DFT results

[r²SCAN] wurtzite GaN, Mn_Ga-Si_Ga, charge 0, Cs symmetry, local vibrational mode: the 4th highest of 8, mainly a stretch of N-Si (remark: may lie within the host's longitudinal optical band): ²⁸Si→³⁰Si isotope shift of the harmonic frequency for the defect's Si atom = -3.9 cm-1